Simulation summary

reaction Me-amd* → CH3CNCH3* + CH3N* on Sc/Si-terminated ScSi(010) (axes c < a < b), Me-amd: N,N'-dimethylacetamidinate / optB88-vdW//rev-vdW-DF2 (remark: the same calculation in rev-vdW-DF2 missed its lab check; the surface itself rearranges; the barrier may be too low, as DFT didn't follow the whole path) / activation energy from the adsorbed reactant 1.56 eV
amorphous 5:1:6 indium-gallium-zinc oxide, Zn atom (bonded to 4 O at 1.93 to 1.98 Å), defect-free, quenched sample 7 / DFT-r2SCAN (remark: such values missed their lab check; a learned potential made the glass) / C_Q(⁶⁷Zn) 17.2 MHz / electric field gradient asymmetry parameter 0.78
gas-phase dissociative ionization e⁻ + YCl2(NEt2) → YCl2⁺ + NEt2 + 2 e⁻ / CCSD(T)//ωB97X-D3(BJ) (remark: not checked against measurements) / 0 K thermochemical threshold energy 10.56 eV
α-cristobalite SiO2(101) with 4.9 single silanols per nm², reaction O-AlMeCl* + H2O → O-AlMe(OH)* + HCl (co-reactant's ligand exchange; following O-H* + AlMe2Cl → O-AlMeCl* + CH4; the grafted Al is bonded to one O and one OH of the surface), 1.63 nm² cell / transition-state theory on RPBE//r²SCAN+rVV10 (remark: r2SCAN+rVV10 missed its lab check on barriers; a higher saddle may lie on the way) / log10 of the number of barrier crossings per second per free site from the gas at 1 Torr and 200 °C -5.4 / log10 of the number of barrier crossings per second per free site from the gas at 1 Torr and 300 °C -4.1 / log10 of the number of barrier crossings per second per free site from the gas at 1 Torr and 400 °C -3.2 / decadic logarithm of the unimolecular rate constant (s⁻¹) for reaction of the adsorbed complex at 100 °C -6.5 / decadic logarithm of the unimolecular rate constant (s⁻¹) for reaction of the adsorbed complex at 200 °C -2.5 / decadic logarithm of the unimolecular rate constant (s⁻¹) for reaction of the adsorbed complex at 300 °C 0.1